Computed values

Calculations on the C_N defect in pyrite-type GeN₂ (1 out of 16) with PBEsol yield a substitutional energy of 1.57 eV. With vdW-DF-C09, we obtain for Zr substituting for Rh in Rh (Fm-3m) (1 in 27) (remark: doubtful: it includes the strain energy of another functional's geometry) a substitutional energy of -2.27 eV. Calculations on the S_I defect in LaFBrI (No. 160) (1 out of 7) with optB88-vdW (remark: doubtful: it includes the strain energy of another functional's geometry) yield a substitutional energy of 2.42 eV. With PET-OMat-S (machine-learned potential), we obtain for Cd substituting for Ga in ScZnGaO4 (Imma) (1 in 4) a substitutional energy of 3.48 eV. Calculations on Sr substituting for La in LaGa2Al2 (I4/mmm) (1 in 9) with r2SCAN yield a substitutional energy of 0.68 eV. Calculations on the Pb_In defect in In₂Ga₂PAs₃ (No. 38) (1 out of 8) with SevenNet-l3i5 (machine-learned potential) yield a substitutional energy of 0.87 eV. Calculations on the Pb_Ge defect in Sc₂GeTe₄ (No. 12) (1 out of 5) with mBEEF (remark: doubtful: it includes the strain energy of another functional's geometry) yield a substitutional energy of -0.74 eV. Calculations on the Ga_Sn defect (4-fold site) in BaIr₂Sn₂ (No. 67) (1 out of 12) with AM05 (remark: doubtful: it includes the strain energy of another functional's geometry) yield a substitutional energy of 0.08 eV. With r2SCAN+rVV10, we obtain for the Ti_Sc defect in ScNbAs (No. 129) (1 out of 8) a substitutional energy of 0.74 eV. Calculations on Zr substituting for Cr in TiCr2 (Fd-3m) (1 in 16) with PET-OMat-S (machine-learned potential) yield a substitutional energy of 1.72 eV. With PBEsol, we obtain for the Ru_Nb defect in cubic NbC (1 out of 16) a substitutional energy of 3.45 eV. Calculations on the Ga_Zn defect in a sheet of ZnIn₂Se₄ (1 out of 4) with MS-PBEl (remark: doubtful: it includes the strain energy of another functional's geometry) yield a substitutional energy of -0.34 eV.